M'-TaGdO4 was studied in HSE06, where its calculated VBM–CBM gap equals 5.67 eV. Within r2SCAN, monoclinic MgSc4Si2 [C2/m] is found to have a mean atomic volume of 21.2 Å^3/atom. Within r2SCAN+rVV10, orthorhombic Mg3Cs2Te4 [Ibam] is found to have a B0 of 20 GPa. triclinic TaSrSO7 [P1] was studied in r2SCAN, where its mean atomic volume equals 13.6 Å^3/atom. bixbyite Ni2O3 was studied in r2SCAN+U, where its mean atomic volume equals 9.4 Å^3/atom. rhombohedral Fe3Mo4Ti [R-3m] was studied in r2SCAN, where its E_form equals 0.10 eV per atom. K3LiGe2Si2 [Pnma] was studied in r2SCAN, where its E_form equals -0.24 eV per atom. Within PBEsol, CoCrN2 [P-4m2] is found to have a rigidity modulus of 50 GPa and an elastic modulus (E) of 141 GPa. Within derived from HSE06 under pressure (with r2SCAN's cells and pressures), trigonal ZnCuYAs2 [P3m1] is found to have a drop in the HSE06 lowest direct gap relative to the band gap on expanding the volume by 1% of 41 meV. Ti2NbC3 [Pnma] was studied in r2SCAN, where its calculated VBM–CBM gap equals 0.00 eV. Within r2SCAN, Ca5GeP2 [Pnma] is found to have an E_form of -1.06 eV per atom. Within r2SCAN, the (10-11) surface of ZrReSi [P-62m] is found to have a γ_surf of 2.86 J/m².